Computed values

Hg4SiO4 (space group #2) by r²SCAN+rVV10 -> D_calc 9.58 g/cm3, energy relative to the most stable decomposition products 30 meV per atom, E_coh 3.35 eV/atom
Ti7MnAl24 (space group #123) by DFT (r2SCAN) -> E_form -0.4 eV/atom
Gd2Ni2O5 (space group #123) by r²SCAN+U -> bulk modulus B0 149 GPa
K2ReCl2F4 (space group #62) by DFT (r2SCAN) -> D_calc 3.51 g/cm3, energy relative to the most stable decomposition products 35 meV per atom, E_coh 4.05 eV/atom
BiSbF (space group #12) by r²SCAN+rVV10 -> E_form -0.9 eV/atom
MnZnAl2 (space group #139) by DFT (r2SCAN) -> E_form -0.2 eV/atom
Y9Sb7O24 (space group R3m) by r²SCAN, harmonic -> r2SCAN wavenumber of the lowest Γ-point optical phonon (negative when imaginary) 70 1/cm, highest Γ-point phonon frequency without LO-TO splitting (r2SCAN) 688 1/cm, DFT (r2SCAN) frequency of the lowest-lying period-doubling lattice mode (imaginary taken as negative) 42 1/cm, frequency of the most unstable phonon mode from r2SCAN (negative, or 0 if all modes are stable) 0 1/cm, upper limit of the r2SCAN phonon spectrum 695 1/cm, average phonon frequency (r2SCAN) 313 1/cm
BaCu2S2(210) surface (space group #14) by DFT (r2SCAN) -> E_surf 0.5 J/m²
L12 Ni3Pt by DFT (r2SCAN) -> magnetization M 0.7 μB/atom; vs measured: saturation moment per atom = 0.38 μB (Cu3Au type (L1_2), ordered, annealed, ordered; extrapolated to 0 K)
BaLaMn2O5 (space group #129) by r²SCAN+U -> E_form -2.8 eV/atom
β-lead dioxide (space group #136) by DFT (r2SCAN) -> magnetization M 0.0 μB/atom
NaLiCdSiSe4 (space group #7) by r²SCAN+rVV10 -> E_form -0.9 eV/atom
SrYGaTe4 (space group P-1) by DFT (r2SCAN) -> average volume per atom 37 A^3/atom
TeS (space group #154), spin-unpolarized by r²SCAN+rVV10 -> D_calc 4.63 g/cm3, E_coh 2.74 eV/atom
NaMg2 (space group #227) by DFT (r2SCAN) -> E_form 0.1 eV/atom
HfSnMoTe6 (space group P1) by r²SCAN+rVV10 -> D_calc 7.09 g/cm3, energy relative to the most stable decomposition products 30 meV per atom, E_coh 3.93 eV/atom, density of states at the Fermi level 0.12 per eV per atom